Simulation summary

Task: estimate the MEAM (force field) result for Mn3Ni in I4/mmm.
Answer: VRH shear modulus G 47.61 GPa, VRH Young's modulus 128.8 GPa, elastic stiffness constant C11 188.3 GPa, elastic stiffness constant C12 124.9 GPa, elastic stiffness constant C13 124.3 GPa and elastic stiffness constant C33 187.2 GPa

Q: What does EAM (force field) give for Ta5Ti3 in No. 229?
A: The VRH shear modulus G is 56.28 GPa, the VRH Young's modulus is 150.4 GPa, the elastic stiffness constant C11 is 193.3 GPa, the elastic stiffness constant C12 is 132.8 GPa, the elastic stiffness constant C44 is 85.19 GPa and the ν (Hill average) is 0.336.

Task: estimate the SevenNet-l3i5 (machine-learned potential) result for CoAg5 in No. 65 (remark: not the ground state).
Answer: VRH shear modulus G 35.25 GPa, VRH Young's modulus 96.31 GPa, ν (Hill average) 0.366, speed of sound (longitudinal, polycrystalline) 4.138 km/s, isotropic aggregate V_S 1.901 km/s and Debye temperature Θ_D from the average sound velocity 248.1 K

Task: estimate the PET-OMat-S (machine-learned potential) result for Ga4P3N in No. 221.
Answer: VRH shear modulus G 43.86 GPa, VRH Young's modulus 115.5 GPa, elastic stiffness constant C11 191.6 GPa, elastic stiffness constant C12 62.08 GPa, elastic stiffness constant C44 33.64 GPa and ν (Hill average) 0.317

Task: estimate the PET-OMat-S (machine-learned potential) result for Zr2RuCo in No. 166 (remark: not the ground state).
Answer: VRH shear modulus G 56.97 GPa, VRH Young's modulus 152.4 GPa, highest Γ-point phonon frequency of the simulation cell 202.3 1/cm, ν (Hill average) 0.338, speed of sound (longitudinal, polycrystalline) 5.275 km/s and isotropic aggregate V_S 2.609 km/s

Q: What does SevenNet-0 (machine-learned potential) give for Rb5CuO2Te in P4/mmm (on the lattice of Cs5CuO2Te)?
A: The VRH shear modulus G is 6.17 GPa, the VRH Young's modulus is 15.32 GPa, the elastic stiffness constant C11 is 17.13 GPa, the elastic stiffness constant C12 is 4.58 GPa, the elastic stiffness constant C13 is 6.94 GPa and the elastic stiffness constant C33 is 18.34 GPa.

Q: What does PET-OMAD-S (machine-learned potential) give for ZrPt2In in No. 131?
A: The VRH shear modulus G is 30.36 GPa, the VRH Young's modulus is 84.98 GPa, the highest Γ-point phonon frequency of the simulation cell is 236.0 1/cm, the configurational energy (Fm-3m ordering taken as zero) is 89.60 meV per atom, the ν (Hill average) is 0.400 and the speed of sound (longitudinal, polycrystalline) is 3.637 km/s.

Task: estimate the PET-OMat-S (machine-learned potential) result for ZrPtNi3Pd in No. 8 (Cm-ordered, unlike-pair fraction 42%).
Answer: VRH shear modulus G 79.69 GPa, VRH Young's modulus 209.6 GPa, highest Γ-point phonon frequency of the simulation cell 365.0 1/cm, configurational energy (R3m ordering taken as zero) -4.611 meV per atom, ν (Hill average) 0.315 and speed of sound (longitudinal, polycrystalline) 5.106 km/s

Task: estimate the hybrid DFT (HSE06) result for MnS in No. 225 (remark: not the ground state).
Answer: VRH shear modulus G 46.11 GPa, VRH Young's modulus 117.4 GPa, elastic stiffness constant C11 147.6 GPa, elastic stiffness constant C12 55.60 GPa, elastic stiffness constant C44 46.16 GPa and largest local magnetic moment (spin contribution) 4.529 μ_B
When it is measured, the C11 is 143 GPa (NaCl structure), the C12 is 74 GPa (NaCl structure), the C44 is 52 GPa (NaCl structure) and the ordered moment is 5 μB (α, for Mn, 4.2 K).

Task: estimate the PET-OMat-S (machine-learned potential) result for Ru5Ir2Si2Ge2 in No. 156.
Answer: VRH shear modulus G 39.34 GPa, VRH Young's modulus 110.8 GPa, elastic stiffness constant C11 307.2 GPa, elastic stiffness constant C12 219.4 GPa, elastic stiffness constant C13 157.7 GPa and elastic stiffness constant C33 209.1 GPa

Task: estimate the PET-OMat-S (machine-learned potential) result for Pt2NiGe3 in No. 160.
Answer: VRH shear modulus G 7.59 GPa, VRH Young's modulus 22.30 GPa, elastic stiffness constant C11 135.0 GPa, elastic stiffness constant C12 112.5 GPa, elastic stiffness constant C13 115.2 GPa and elastic stiffness constant C33 137.2 GPa

Q: What does MACE-MPA-0 (machine-learned potential) give for Cd4S2SeTe in No. 156?
A: The VRH shear modulus G is 13.57 GPa, the VRH Young's modulus is 36.69 GPa, the elastic stiffness constant C11 is 58.82 GPa, the elastic stiffness constant C12 is 34.14 GPa, the elastic stiffness constant C13 is 28.49 GPa and the elastic stiffness constant C33 is 70.84 GPa.

Task: estimate the DFT (PBEsol) result for Sr2BiNbO6 in No. 12 (lattice parameters set to Ba2BiNbO6 values).
Answer: VRH shear modulus G 42.64 GPa, VRH Young's modulus 112.3 GPa, ν (Hill average) 0.317, speed of sound (longitudinal, polycrystalline) 5.087 km/s and isotropic aggregate V_S 2.634 km/s

Task: estimate the SevenNet-0 (machine-learned potential) result for MgZn5SiO8 in Immm.
Answer: VRH shear modulus G 51.11 GPa, VRH Young's modulus 137.0 GPa, ν (Hill average) 0.341, speed of sound (longitudinal, polycrystalline) 6.243 km/s, isotropic aggregate V_S 3.070 km/s and Debye temperature Θ_D from the average sound velocity 470.9 K

Q: What does PET-OMat-S (machine-learned potential) give for Co2Pt2Fe in No. 44?
A: The VRH shear modulus G is 73.79 GPa, the VRH Young's modulus is 194.0 GPa, the ν (Hill average) is 0.315, the speed of sound (longitudinal, polycrystalline) is 4.384 km/s, the isotropic aggregate V_S is 2.280 km/s and the Debye temperature Θ_D from the average sound velocity is 321.5 K.

Q: What does MACE-MPA-0 (machine-learned potential) give for NbCrW4CN5 in No. 6?
A: The VRH shear modulus G is 149.6 GPa, the VRH Young's modulus is 393.7 GPa, the ν (Hill average) is 0.316, the speed of sound (longitudinal, polycrystalline) is 6.428 km/s, the isotropic aggregate V_S is 3.334 km/s and the Debye temperature Θ_D from the average sound velocity is 517.5 K.

Task: estimate the PET-OMat-S (machine-learned potential) result for Cu2ZnTiS2Se2 in No. 40.
Answer: VRH shear modulus G 17.23 GPa, VRH Young's modulus 47.33 GPa, highest Γ-point phonon frequency of the simulation cell 397.9 1/cm, configurational energy (Fmm2 ordering taken as zero) 60.95 meV per atom, ν (Hill average) 0.374 and speed of sound (longitudinal, polycrystalline) 4.309 km/s

Q: What does GFN1-xTB (tight binding) give for ordered GaSb0.25As0.75 in No. 186?
A: The VRH shear modulus G is 27.23 GPa, the VRH Young's modulus is 70.41 GPa, the elastic stiffness constant C11 is 95.63 GPa, the elastic stiffness constant C12 is 41.52 GPa, the elastic stiffness constant C13 is 29.72 GPa and the elastic stiffness constant C33 is 117.2 GPa.

Q: What does SevenNet-0+D3(BJ) (machine-learned potential) give for Ba2BiNbO6 in C2/m?
A: The VRH shear modulus G is 40.16 GPa, the VRH Young's modulus is 109.1 GPa, the ν (Hill average) is 0.359, the speed of sound (longitudinal, polycrystalline) is 5.111 km/s, the isotropic aggregate V_S is 2.399 km/s and the Debye temperature Θ_D from the average sound velocity is 319.0 K.

Task: estimate the PET-OMAD-S (machine-learned potential) result for Pd5AuSn3 in No. 193.
Answer: VRH shear modulus G 31.87 GPa, VRH Young's modulus 89.07 GPa, elastic stiffness constant C11 209.2 GPa, elastic stiffness constant C12 134.2 GPa, elastic stiffness constant C13 103.8 GPa and elastic stiffness constant C33 205.1 GPa

Q: What does PET-OMat-S (machine-learned potential) give for Fe5Pt6Mn in No. 65?
A: The VRH shear modulus G is 77.84 GPa, the VRH Young's modulus is 203.1 GPa, the ν (Hill average) is 0.305, the speed of sound (longitudinal, polycrystalline) is 4.337 km/s, the isotropic aggregate V_S is 2.299 km/s and the Debye temperature Θ_D from the average sound velocity is 316.4 K.

Task: estimate the PET-MAD-S 1.6 (machine-learned potential) result for K2SnI6 in Fm-3m.
Answer: VRH shear modulus G 4.82 GPa, VRH Young's modulus 12.73 GPa, elastic stiffness constant C11 15.09 GPa, elastic stiffness constant C12 10.18 GPa, elastic stiffness constant C44 7.55 GPa and ν (Hill average) 0.320

Task: estimate the CHGNet 0.3.0 (machine-learned potential) result for alpha-Ta.
Answer: VRH shear modulus G 26.91 GPa, VRH Young's modulus 77.17 GPa, elastic stiffness constant C11 225.4 GPa, elastic stiffness constant C12 179.6 GPa, elastic stiffness constant C44 29.94 GPa and ν (Hill average) 0.434
Measurements on Ta (Im-3m) find a shear modulus of 69 GPa (bcc (A2)), a Young's modulus of 186.33 GPa (293 K), a C11 of 267 GPa (bcc), a C12 of 156 GPa (bcc), a C44 of 82.6 GPa (cubic, single crystal, 298 K) and a Poisson's ratio of 0.35 (body-centered cubic).

Task: estimate the DFT (r2SCAN) result for YZrTaO6 in P-31c.
Answer: VRH shear modulus G 77.17 GPa, VRH Young's modulus 199.5 GPa, elastic stiffness constant C11 324.1 GPa, elastic stiffness constant C12 152.7 GPa and elastic stiffness constant C13 105.4 GPa